When wurtzite AlN containing 16.7 at.% boron relative to total cations ((0001) film, equibiaxial strain -3%, one SQS realization (Al40B8N48), single polarization domain) is calculated with PBEsol (remark: not checked against measurements; linear only in small strains), the stress-form piezoelectric constant (e31) is -0.79 C/m², the stress-form piezoelectric constant (e15) is -0.53 C/m² and the effective piezoelectric stress coefficient e31,f of a clamped film is -0.52 C/m². We ran PBEsol on wurtzite AlN containing 41.7 at.% scandium relative to total cations ((0001) film, equibiaxial strain +3%, one SQS realization (Al28Sc20N48), single polarization domain) (remark: not checked against measurements) and found that its stress-form piezoelectric constant (e31) is -1.24 C/m², its stress-form piezoelectric constant (e15) is -0.05 C/m² and its effective piezoelectric stress coefficient e31,f of a clamped film is -24.69 C/m². We ran r2SCAN+rVV10 on Al0.67Sc0.33N (wurtzite), Zn content 8.33% and Ti content 8.33% of cation sites (unstressed single-domain crystal, disorder represented by a single Al24Sc16Ti4Zn4N48 quasirandom cell) (remark: not checked against measurements) and found that its stress-form piezoelectric constant (e31) is -0.71 C/m², its stress-form piezoelectric constant (e15) is -0.20 C/m² and its effective piezoelectric stress coefficient e31,f of a clamped film is -3.19 C/m². When HfO2:Ba (Pca2₁, 3.12% cation-site substitution, 1.56% of O sites vacant for charge balance) ((111) film with εxx = εyy = +3% in the film plane, one quasirandom Hf31BaO63 supercell, monodomain, index 1 for the long axis, index 3 for the polarization direction relative to fluorite) is calculated with LDA (remark: not checked against measurements), the stress-form piezoelectric constant (e31) is -2.51 C/m², the stress-form piezoelectric constant (e32) is -1.84 C/m², the stress-form piezoelectric constant (e15) is -0.51 C/m² and the stress-form piezoelectric constant (e24) is 0.58 C/m². When polar orthorhombic (Pca21) Hf0.5Zr0.5O2 with Ge on 6.25% of the cation sites and Ti on 6.25% of the cation sites (zero external stress, one Hf14Zr14Ge2Ti2O64 SQS supercell, one domain, index 1 for the long axis and 3 for the polar axis, pointing along P relative to fluorite) is calculated with HSE06 (remark: not checked against measurements; the polar phase is strongly distorted), the stress-form piezoelectric constant (e31) is -3.95 C/m², the stress-form piezoelectric constant (e32) is -1.59 C/m², the stress-form piezoelectric constant (e15) is -0.57 C/m² and the stress-form piezoelectric constant (e24) is 0.55 C/m². When GaN (wurtzite), Li content 12.5% and Nb content 12.5% of cation sites (unstressed single-domain crystal, disorder represented by a single Ga36Li6Nb6N48 quasirandom cell) is calculated with r2SCAN (remark: not checked against measurements; the gap is narrow, which makes responses unsure), the stress-form piezoelectric constant (e31) is -0.54 C/m², the stress-form piezoelectric constant (e15) is -0.16 C/m² and the effective piezoelectric stress coefficient e31,f of a clamped film is -0.35 C/m². We ran r2SCAN on Pca2₁ Hf0.5Zr0.5O2 ((101) film with εxx = εyy = +3% in the film plane, one quasirandom Hf16Zr16O64 supercell, monodomain, index 1 for the long axis, index 3 for the polarization direction relative to fluorite) (remark: not checked against measurements) and found that its stress-form piezoelectric constant (e31) is -6.56 C/m², its stress-form piezoelectric constant (e32) is -4.16 C/m², its stress-form piezoelectric constant (e15) is -0.69 C/m² and its stress-form piezoelectric constant (e24) is 0.65 C/m². We ran r2SCAN+rVV10 on polar orthorhombic (Pca21) ZrO2 with Sc on 18.8% of the cation sites and compensating vacancies on 4.69% of the O sites (stress-free, one quasi-random Zr26Sc6O61 cell, single domain, axis 1 the long one and 3 along the polarization as counted from fluorite) (remark: not checked against measurements; a more distorted form of the stress-free polar phase is lower) and found that its stress-form piezoelectric constant (e31) is 0.89 C/m², its stress-form piezoelectric constant (e32) is -1.30 C/m², its stress-form piezoelectric constant (e15) is 0.15 C/m² and its stress-form piezoelectric constant (e24) is 1.10 C/m². We ran PBEsol on Pca2₁ ZrO2 ((001) layer strained biaxially by -3%, no domain walls, long axis as 1 and polarization direction as 3, fluorite taken as the nonpolar reference) (remark: not checked against measurements) and found that its stress-form piezoelectric constant (e31) is -0.58 C/m², its stress-form piezoelectric constant (e32) is -2.05 C/m², its stress-form piezoelectric constant (e15) is 0.01 C/m² and its stress-form piezoelectric constant (e24) is 0.96 C/m². We ran PBEsol on wurtzite AlN containing 33.3 at.% lanthanum relative to total cations ((0001) film, equibiaxial strain -3%, one SQS realization (Al32La16N48), single polarization domain) (remark: not checked against measurements) and found that its stress-form piezoelectric constant (e31) is -0.98 C/m², its stress-form piezoelectric constant (e15) is -0.92 C/m² and its effective piezoelectric stress coefficient e31,f of a clamped film is -1.23 C/m². We ran LDA on polar orthorhombic (Pca21) Hf0.5Zr0.5O2 with Ba on 3.12% of the cation sites and compensating vacancies on 1.56% of the O sites ((001) film at -3% biaxial strain, one quasi-random Zr16Hf15BaO63 cell, single domain, axis 1 the long one and 3 along the polarization as counted from fluorite) (remark: not checked against measurements) and found that its stress-form piezoelectric constant (e31) is -0.44 C/m², its stress-form piezoelectric constant (e32) is -1.97 C/m², its stress-form piezoelectric constant (e15) is 0.07 C/m² and its stress-form piezoelectric constant (e24) is 0.86 C/m². When polar orthorhombic (Pca21) ZrO2 with Al on 9.38% of the cation sites and V on 9.38% of the cation sites (zero external stress, one Zr26Al3V3O64 SQS supercell, one domain, index 1 for the long axis and 3 for the polar axis, pointing along P relative to fluorite) is calculated with r2SCAN+rVV10 (remark: not checked against measurements; the polar phase is strongly distorted), the stress-form piezoelectric constant (e31) is -2.87 C/m², the stress-form piezoelectric constant (e32) is -2.54 C/m², the stress-form piezoelectric constant (e15) is -0.91 C/m² and the stress-form piezoelectric constant (e24) is 1.17 C/m². We ran PBEsol on HfO2:Ca (Pca2₁, 3.12% cation-site substitution, 1.56% of O sites vacant for charge balance) ((001) film with εxx = εyy = -3% in the film plane, one quasirandom Hf31CaO63 supercell, monodomain, index 1 for the long axis, index 3 for the polarization direction relative to fluorite) (remark: not checked against measurements) and found that its stress-form piezoelectric constant (e31) is -0.44 C/m², its stress-form piezoelectric constant (e32) is -1.57 C/m², its stress-form piezoelectric constant (e15) is 0.08 C/m² and its stress-form piezoelectric constant (e24) is 0.82 C/m². We ran PBEsol on wurtzite ZnO with Be on 25% of the cation sites ((0001) film at -3% biaxial strain, one quasi-random Zn36Be12O48 cell, single domain) (remark: not checked against measurements) and found that its stress-form piezoelectric constant (e31) is -1.02 C/m², its stress-form piezoelectric constant (e15) is -0.58 C/m² and its effective piezoelectric stress coefficient e31,f of a clamped film is -1.12 C/m². When yttrium-substituted ZrO2 in the ferroelectric o-phase (Pca21) with a cation doping level of 12.5%, a compensating vacancy concentration of 3.12% of O sites and sequential dopant filling of adjacent (001) cation layers (at zero stress, Zr28Y4O62 supercell without domain walls, tensor axes: 1 long axis, 3 along P (P = 0 in fluorite)) is calculated with r2SCAN+rVV10 (remark: not checked against measurements; the polar phase is strongly distorted), the stress-form piezoelectric constant (e31) is 1.54 C/m², the stress-form piezoelectric constant (e32) is -1.17 C/m², the stress-form piezoelectric constant (e15) is 0.19 C/m² and the stress-form piezoelectric constant (e24) is 1.00 C/m². We ran HSE06 on wurtzite AlN containing 41.7 at.% scandium relative to total cations (unstressed single-domain crystal, disorder represented by a single Al28Sc20N48 quasirandom cell) and found that its stress-form piezoelectric constant (e31) is -0.77 C/m², its stress-form piezoelectric constant (e15) is -0.20 C/m² and its effective piezoelectric stress coefficient e31,f of a clamped film is -3.12 C/m².